{"compound": "Al2O3(0001) (α phase, clean surface)", "system": "surface Al atom (bonded to 3 O, and to N of the adsorbate; 0.4 Å above the adsorbate-free surface's top heavy atom) beside intact adsorbed SiMe3(NMe2), coverage = 0.73/nm2", "method": "PBEsol ΔSCF on r²SCAN+rVV10 geometries", "remark": "its lab check passed, but had no case like this; its calibration, in a metal, may not carry over", "Al 2p3/2 binding energy (referenced to the vacuum level of the adsorbate-free surface, calibrated to one measured line) [eV]": 78.04}
{"compound": "the reaction NH3* → NH2* + H* on Rh(111) precovered with 3.0 CH2CHCH2 per nm²", "system": "1.01 nm² cell", "method": "harmonic transition-state theory on RPBE//rev-vdW-DF2", "log10(kf/s⁻¹) at 200 °C": 2.0, "log10(kf/s⁻¹) at 300 °C": 4.1, "log10(kf/s⁻¹) at 400 °C": 5.5, "log10 of the reverse rate constant in s⁻¹ at 300 °C, per site at unit coverages": 4.9, "log₁₀ of the reaction probability per gas-surface collision at 300 °C, without blocking by the layer": -12.7}
{"compound": "*CH2OH → *HCHO + *H over Co(0001)", "method": "rev-vdW-DF2", "remark": "not checked against measurements", "ΔE_rxn (species adsorbed separately) [eV]": -0.50}
{"compound": "gas-phase reaction Ru(CO)4(NCMe) → Ru(CO)3(NCMe) + CO", "system": "NCMe: acetonitrile", "method": "CCSD(T)//PBE0-D3(BJ)", "BDE_298 [kJ/mol]": 102.1}